{"compound": "InAl3N3As", "space_group": "R3m", "system": "+1.5% isotropic strain within the (0001) plane", "method": "DFT (PBEsol)", "remark": "doubtful", "energy relative to the unstrained cell [meV/atom]": 3.486}
{"compound": "Hf2N2S", "space_group": "P-3m1", "system": "+2.25% uniaxial strain along [0001]", "method": "N12", "energy relative to the unstrained cell [meV/atom]": 4.694, "uniaxial stress, positive in tension [GPa]": 5.176}
{"compound": "Al5As4Sb", "space_group": "I-4m2", "system": "uniaxial [001] strain of +1%", "method": "r2SCAN meta-GGA", "energy relative to the unstrained cell [meV/atom]": 0.567, "uniaxial stress, positive in tension [GPa]": 0.768}
{"compound": "2H-SiC", "space_group": "P63mc", "system": "+2.4% shear strain between [11-20] and [1-100]", "method": "optB88-vdW", "energy relative to the unstrained cell [meV/atom]": 3.801, "shear stress [GPa]": 4.717}
{"compound": "dilithium peroxide", "space_group": "P42/mnm", "system": "uniaxial [100] strain of -1.6%", "method": "r2SCAN meta-GGA", "energy relative to the unstrained cell [meV/atom]": -0.049, "uniaxial stress, positive in tension [GPa]": 0.093}
{"compound": "LiGaSSe", "space_group": "I212121", "system": "-1% isotropic strain within the (010) plane", "method": "DFT (PBEsol)", "energy relative to the unstrained cell [meV/atom]": 0.832, "mean in-plane stress, positive in tension [GPa]": -0.635}
{"compound": "antifluorite dipotassium telluride", "system": "uniaxial [001] strain of +4.5%", "method": "r2SCAN meta-GGA", "energy relative to the unstrained cell [meV/atom]": 5.325, "uniaxial stress, positive in tension [GPa]": 0.865}
{"compound": "alpha-Bi2SeO5", "space_group": "Aem2", "system": "+1.6% biaxial strain in the (100) plane", "method": "r²SCAN+D3(BJ)", "energy relative to the unstrained cell [meV/atom]": 2.606, "mean in-plane stress, positive in tension [GPa]": 1.591}
{"compound": "Mg3ZnSe4", "space_group": "Amm2", "system": "(010) plane strained biaxially by +2%, remaining dimensions unchanged", "method": "r2SCAN meta-GGA", "energy relative to the unstrained cell [meV/atom]": 7.414, "mean in-plane stress, positive in tension [GPa]": 2.147}
{"compound": "cubic perovskite cesium cadmium trichloride", "system": "+1.5% isotropic strain within the (001) plane", "method": "SevenNet-0+D3(BJ) (machine-learned potential)", "energy relative to the unstrained cell [meV/atom]": 2.448, "mean in-plane stress, positive in tension [GPa]": 0.864}
{"compound": "scheelite-type lutetium vanadate", "space_group": "I41/a", "system": "strained +4.5% in shear between [100] and [001]", "method": "PET-OMat-S (machine-learned potential)", "energy relative to the unstrained cell [meV/atom]": 3.826, "shear stress [GPa]": 2.346}
{"compound": "LiSr2AgO4", "space_group": "P4/mmm", "system": "uniaxial [001] strain of +3%", "method": "rVV10", "energy relative to the unstrained cell [meV/atom]": 5.847, "uniaxial stress, positive in tension [GPa]": 4.332}
{"compound": "Al3P2Sb", "space_group": "P3m1", "system": "-2.4% uniaxial strain along [11-20], other dimensions held", "method": "PET-OMAD-S+D3(BJ) (machine-learned potential)", "energy relative to the unstrained cell [meV/atom]": 4.698, "uniaxial stress, positive in tension [GPa]": -2.842}
{"compound": "Heusler MnFe2Si", "system": "uniaxial [001] strain of +1.5%", "method": "HSE06 hybrid DFT", "remark": "doubtful", "energy relative to the unstrained cell [meV/atom]": -23.23, "uniaxial stress, positive in tension [GPa]": -12.67}
{"compound": "MgYAuGa", "space_group": "F-43m", "system": "uniaxial [110] strain of +1%", "method": "DFT-LDA", "energy relative to the unstrained cell [meV/atom]": 0.578, "uniaxial stress, positive in tension [GPa]": 0.921}
{"compound": "Zr2SnS2Se4", "space_group": "P3m1", "system": "-2.4% uniaxial strain along [11-20]", "method": "rVV10", "energy relative to the unstrained cell [meV/atom]": 4.853, "uniaxial stress, positive in tension [GPa]": -2.608}
{"compound": "B2AsN", "space_group": "P-4m2", "system": "+1.5% isotropic strain within the (001) plane", "method": "MACE-MPA-0 (machine-learned potential)", "remark": "doubtful: it relaxed to a cell whose proportions differ from the given one's by over 8%", "energy relative to the unstrained cell [meV/atom]": 3.330, "mean in-plane stress, positive in tension [GPa]": 3.714}
{"compound": "wurtzite gallium monoarsenide", "system": "(11-20) plane strained biaxially by +3%, remaining dimensions unchanged", "method": "PET-OMAD-S+D3(BJ) (machine-learned potential)", "energy relative to the unstrained cell [meV/atom]": 19.59, "mean in-plane stress, positive in tension [GPa]": 4.441}
{"compound": "Zn2OS", "space_group": "I-42d", "system": "-3.6% isotropic strain within the (100) plane", "method": "r2SCAN meta-GGA", "energy relative to the unstrained cell [meV/atom]": 13.37, "mean in-plane stress, positive in tension [GPa]": -4.032}
{"compound": "γ′-tetracobalt nitride", "system": "+0.8% isotropic strain within the (001) plane", "method": "SevenNet-l3i5 (machine-learned potential)", "energy relative to the unstrained cell [meV/atom]": 0.888, "mean in-plane stress, positive in tension [GPa]": 1.732}
{"compound": "LaH2I", "space_group": "R-3m", "system": "+4.5% shear strain between [11-20] and [1-100]", "method": "DFT-LDA", "energy relative to the unstrained cell [meV/atom]": 4.562, "shear stress [GPa]": 1.673}
{"compound": "PbSn4SeTe4", "space_group": "I4mm", "system": "+1% isotropic strain within the (100) plane", "method": "r2SCAN meta-GGA", "energy relative to the unstrained cell [meV/atom]": 1.125, "mean in-plane stress, positive in tension [GPa]": 0.558}
{"compound": "rock-salt aluminium nitride", "system": "strained +1.2% in shear between [110] and [001]", "method": "DFT-LDA", "energy relative to the unstrained cell [meV/atom]": 1.166, "shear stress [GPa]": 3.863}
{"compound": "Ge3Si5", "space_group": "R3m", "system": "+1.6% uniaxial strain along [0001]", "method": "r2SCAN meta-GGA", "energy relative to the unstrained cell [meV/atom]": 2.970, "uniaxial stress, positive in tension [GPa]": 2.813}